Computed values

r²SCAN+rVV10 run on CsCu2Sc3Te6 (C2/m), (20-1) surface, ending in half a plane of Cs over Te, from the bulk band edges finished: EA = 3.17 eV
r²SCAN run on LaPd2Ge2 (I4/mmm) finished: formation energy = -0.89 eV atom⁻¹
r²SCAN with HSE06 band edges run on hafnon (hafnium silicate), Al on the Si site (Al_Si) (remark: further charges may be stable) finished: number of unpaired electrons in the 0 charge state = 1, number of unpaired electrons in the -1 charge state = 0.00
HSE06 run on (311̄) Ca₂Hf₃O₈ surface (No. 12), top layer O, then O and HfO, from the bulk band edges finished: valence band maximum below the vacuum level = 7.57 eV
r²SCAN run on beryllium oxide (BeO) (No. 186), interstitial S (Sᵢ) diffusion, wurtzite, charge state -2 finished: 3D migration energy barrier E_m = 3.67 eV
HSE06 run on MgSbS2Br (C2/m) finished: calculated monolayer bandgap E_g = 2.57 eV
HSE06 run on monoclinic hafnium oxide (No. 14), In–Ti complex (In_Hf–Ti_Hf) (remark: shallow levels aren't counted) finished: lowest stable charge state = -3 e
HSE06 run on corundum-type Mg4Ta2O9 (P-3c1), F on O's site, site 6f at 0.29 0 0.25 finished: free-to-bound emission linewidth at 300 K (hole capture in charge state 0) = 0.79 eV
r²SCAN with HSE06 band edges run on barium zinc pyrophosphate (BaZnP₂O₇) (No. 2), Zn on the Ba site (Zn_Ba) finished: 0–0 transition energy for hole capture starting from charge state -1 = 4.70 eV, Franck–Condon shift for hole capture at charge -1 = 1.58 eV, avg. phonon energy (h⁺ capture at q = -1) = 54 meV, lower limit of the Huang-Rhys parameter for hole capture at q = -1 = 29.2, ΔE_b (classical, nonradiative hole capture, q = -1) = 1.54 eV, PL band maximum ħω_max for radiative capture of a VBM hole in charge state -1 = 3.12 eV
r²SCAN with HSE06 band edges run on strontium metasilicate (SrSiO₃) (No. 2), Si self-interstitial (Siᵢ), in the growth limit that most favours this defect finished: formation energy (E_F = E_g/2) = 2.80 eV
r²SCAN run on (101) Li₂CuW₂O₈ surface (No. 2), top layer Li, then O and O finished: Cu magnetic moment (topmost sites, within atomic spheres) = 0.68 μB
r²SCAN with HSE06 band edges run on Sr₃B₂S₆ (No. 15), F on the S site (F_S), 8f site at (0.22, 0.31, 0.78) finished: (+1/0) CTL above the VBM = 2.40 eV, (+1/0) CTL below the CBM = 0.91 eV
r²SCAN+U run on Ti8O15 (P-1), (1-20) surface, ending in half a plane of O over O, O, half a plane of O and 2 O, from the bulk band edges finished: EA = 4.43 eV
r²SCAN+rVV10 run on Cu₂TcCl₆ (No. 148) finished: Cu–Cl nearest-neighbor distance = 2.21 Å, Tc–Cl nearest-neighbor distance = 2.37 Å
r²SCAN+rVV10 with HSE06 band edges run on AgGaSiSe4 (I-4), Se vacancy finished: 0–0 transition energy for hole capture starting from charge state -1 = 1.49 eV, Franck–Condon shift for hole capture at charge -1 = 0.25 eV, avg. phonon energy (h⁺ capture at q = -1) = 25 meV, lower limit of the Huang-Rhys parameter for hole capture at q = -1 = 10.0, ΔE_b (classical, nonradiative hole capture, q = -1) = 1.54 eV, PL band maximum ħω_max for radiative capture of a VBM hole in charge state -1 = 1.24 eV
r²SCAN+rVV10 with HSE06 band edges run on rhombohedral antimony triiodide (No. 148), vacancy on the Sb sublattice (V_Sb) (remark: further charges may be stable) finished: (+1/-2) CTL above the VBM = 0.52 eV, (+1/-2) CTL below the CBM = 2.09 eV, (-2/-3) CTL above the VBM = 0.82 eV, (-2/-3) CTL below the CBM = 1.80 eV
r²SCAN+rVV10 run on HgSb2Se2Cl2 (C2/m) finished: electron affinity of an isolated layer = 5.57 eV, layer thickness between outermost atomic planes = 5.96 Å, layer-to-layer distance in the crystal = 5.77 Å, nearest atom-pair distance across the interlayer gap = 3.40 Å
r²SCAN with HSE06 band edges run on geikielite (magnesium titanate) (No. 148), Li on the Mg site (Li_Mg) finished: number of unpaired electrons in the +1 charge state = 0.00, number of unpaired electrons in the 0 charge state = 1, number of unpaired electrons in the -1 charge state = 0.00
DD-RSH-CAM run on BGO (bismuth germanate), Ge on the Bi site (Ge_Bi) (remark: further charges may be stable) finished: (+1/-1) CTL above the VBM = 3.16 eV, (+1/-1) CTL below the CBM = 2.93 eV
r²SCAN+rVV10 run on (110) Mg₄MnTe₄Se surface (No. 82), top layer half a layer of Mn, then Te finished: surface energy = 0.74 J/m²
r²SCAN+U run on Cs2NaMnF6 (C2/m), (100) surface, ending in Cs over F and Cs finished: Mn magnetic moment (topmost sites, within atomic spheres) = 3.30 μB
r²SCAN run on (001) Nb₂Se surface (No. 12), top layer Nb, then Se finished: E_vac − E_F = 3.60 eV
r²SCAN+rVV10 with HSE06 band edges run on MgCd₃Te₄ (No. 121), vacancy on the Cd sublattice (V_Cd), 4d site at (0, 0.5, 0.25) (remark: further charges may be stable) finished: (+2/0) CTL above the VBM = 0.22 eV, (+2/0) CTL below the CBM = 1.79 eV, (-1/-2) CTL above the VBM = 0.93 eV, (-1/-2) CTL below the CBM = 1.08 eV
HSE06 run on (101̄) Sr₂CaIrO₆ surface (No. 14), top layer O, then O and O, from the bulk band edges finished: valence band maximum below the vacuum level = 6.44 eV